## MgSc3Si (P21/c, monoclinic)
DFT (r2SCAN) results
remark: the magnetic order is undecided
magnetic moment per atom: 0.14 μB/atom

## Pt4Si (P21/m, monoclinic)
DFT (r2SCAN) results
magnetic moment per atom: 0.00 μB/atom

## Ta2MnMgSe6 (P3, trigonal)
r2SCAN+rVV10 results
remark: the magnetic order is undecided
magnetic moment per atom: 0.05 μB/atom

## ScNiCaO4 (P-1, triclinic)
r2SCAN+U results
remark: the magnetic order is undecided
magnetic moment per atom: 0.14 μB/atom